Calculated properties

Task: estimate the PBEsol ΔSCF on r2SCAN+rVV10 geometries result for a Cl atom (in Cl3Ti; bonded to Ti) of reacted TiCl4 (split into Cl3Ti (on Hf and O) and Cl (on Hf)) on bare (001) surface of monoclinic HfO2 (adsorption density 0.95 nm⁻²) (remark: not checked against measurements; the surface is metastable, as it has a lower form; other products may be lower).
Answer: core-level Cl 2p3/2 binding-energy shift (relative to Cl bonded to Ti in gaseous TiCl4) -1.63 eV